DFT results

crystal  symmetry  case  theory  N(E) within ~0.2 eV of E_F [states/eV per atom]  energy relative to the unstrained structure [meV per atom]  stress along the uniaxial loading direction (positive for tension) [GPa]
In4NPAs2  R3m  ε_[1-100] = -1%, uniaxial  PBEsol  0.098  0.480  -0.666